First-principles data

Task: estimate the HSE06+D3 result for Sb2AsS2 (C2/m).
Answer: smallest first-neighbour distance of arsenic 2.429 Å and maximum first-shell As–neighbour separation r_max 2.681 Å

Q: What does DFT-r2SCAN give for AlAsS2 (P2/c)?
A: The smallest first-neighbour distance of arsenic is 2.527 Å and the maximum first-shell As–neighbour separation r_max is 2.527 Å.